Computed values

Task: estimate the HSE06 hybrid DFT result for Bi2CdZrO6 (R3).
Answer: calculated energy band gap 4.24 eV

Q: What does HSE06 hybrid DFT give for Br6 Cu2 Te1 (R-3, #148)?
A: The calculated energy band gap is 2.23 eV.

Task: estimate the rev-vdW-DF2 result for Br1 Se3 Y2 (Cmcm, #63).
Answer: calculated energy band gap 0.00 eV

Q: What does G0W0 with spin-orbit coupling give for Cl6 Cs1 Ge1 Sb1 (R3, #146)?
A: The calculated energy band gap is 3.62 eV.

Task: estimate the r2SCAN+rVV10 result for SrUO4 (R-3m).
Answer: calculated energy band gap 2.33 eV

Q: What does r2SCAN meta-GGA give for CuAl (P213)?
A: The calculated energy band gap is 0.00 eV.
In experiments on CuAl (body-centered orthorhombic), the band gap is 0 eV (metallic, no gap).

Q: What does r2SCAN+rVV10 give for Au3 Rb2 Zn3 (P3m1, #156)?
A: The calculated energy band gap is 0.00 eV.

Q: What does HSE06 hybrid DFT give for germanium(II) sulfide (Cmcm, #63)?
A: The calculated energy band gap is 0.58 eV.
In the lab, GeS (orthorhombic distorted rocksalt, Pnma) shows a band gap of 1.7 eV.

Task: estimate the HSE06 hybrid DFT result for ZrNbO2Cl4 (P-1).
Answer: calculated energy band gap 2.64 eV

Task: estimate the r2SCANh result for NaSbP2S6 (R3).
Answer: calculated energy band gap 2.34 eV

Task: estimate the HSE06 hybrid DFT result for Ge1 S2 Se2 Zn2 (Fmm2, #42).
Answer: calculated energy band gap 3.05 eV

Q: What does GW (G₀W₀@r2SCAN) give for ordered In₀.₂₅Al₀.₇₅P (R3m, #160) (start: r²SCAN)?
A: The calculated energy band gap is 2.07 eV.

Task: estimate the r2SCAN+rVV10 result for In1 Mg1 O4 P1 (R-3, #148).
Answer: calculated energy band gap 3.06 eV

Q: What does HSE06 hybrid DFT give for sodium cyanide (Imm2, #44)?
A: The calculated energy band gap is 7.11 eV.

Q: What does HSE06 hybrid DFT give for rhombohedral perovskite mercury titanate (R-3c, #167)?
A: The calculated energy band gap is 2.79 eV.

Task: estimate the r2SCAN+rVV10 result for Cs2PdP2 (Cmcm).
Answer: calculated energy band gap 0.00 eV